Calculated properties

HSE06 run on SnZn2SiAs4 [I-4], Sn-on-Zn antisite defect (Sn_Zn), site 2a: 0 0 0 finished: transition level ε(2+/+) measured from the VBM = 1.27 eV, transition level ε(2+/+) measured down from the CBM = 0.09 eV, transition level ε(+/0) measured from the VBM = 1.32 eV, transition level ε(+/0) measured down from the CBM = 0.04 eV
r2SCAN+rVV10 with HSE06 band edges run on Ba4In2Te2Se5 [P4/mbm], Sn on In's site finished: ZPL energy for hole capture by the 0 charge state = 1.43 eV, lattice relaxation energy for hole capture by the 0 charge state = 0.46 eV, avg. phonon energy (h⁺ capture at q = 0) = 16 meV, HR factor S, lower limit (h⁺ capture, charge state 0) = 28.2, classical energy barrier for hole capture by multiphonon emission at charge 0 = 0.52 eV, peak photon energy emitted if hole capture by the 0 charge state is radiative = 0.97 eV
r2SCAN run on Ga4Mo [Im-3m], (100) surface, terminated by half a layer of Mo over 4 Ga finished: outward relaxation of surface Mo atoms relative to the slab center = -0.07 Å
r2SCAN+rVV10 with HSE06 band edges run on AlSiSe3 [P-31m], Si vacancy (V_Si), at the allowed chemical potentials that minimize its formation energy (remark: further charges may be stable) finished: ΔH_f (E_F = E_VBM + E_g/2) = 1.70 eV
r2SCAN run on rock-salt CaO [Fm-3m], (210) surface, ending in CaO over CaO finished: surface formation energy = 1.27 J/m^2; vs experimental value: CaO (Fm-3m): mean surface energy 1.31 J/m² (heat of solution)
r2SCAN+rVV10 run on plumbous oxide (PbO) [P4/nmm] finished: vertical distance between the top and bottom atoms of a layer = 2.41 Å, single-layer strain on separation from the parent crystal = -1.0 %, d_interlayer (bulk) = 5.01 Å, shortest interatomic distance between layers = 3.86 Å
r2SCAN with HSE06 band edges run on CdMg2O3 [P-3m1], Mg vacancy (V_Mg) finished: luminescence band width at room temperature for capture of an electron by the defect with charge -1 = 0.67 eV
r2SCAN run on TbNbO4 [C2/c], (110) surface, ending in TbO over O finished: outward relaxation of surface O atoms relative to the slab center = 0.16 Å, outward relaxation of surface Tb atoms relative to the slab center = -0.30 Å